At the r2SCAN with spin–orbit coupling level, MgTa2(P2O7)3 (P21/c) shows a valence spin splitting of 0.00 meV, a valence spin splitting coefficient α of 0.00 eV Å, a conduction spin splitting of 0.00 meV and a conduction spin splitting coefficient α of 0.00 eV Å.